Calculated properties

NaLi₂N₃O₆ (Imm2)
functional: LDA
remark: doubtful: it includes the strain energy of another functional's geometry
mixing enthalpy with respect to Imm2 NaNO₂ and Imm2 LiNO₂: 7.383 meV/atom

Na2LiN3O6 (Imm2)
functional: PBE
remark: doubtful: the cell and its end members may not have kept one structure
mixing enthalpy with respect to Imm2 NaNO₂ and Imm2 LiNO₂: 10.62 meV/atom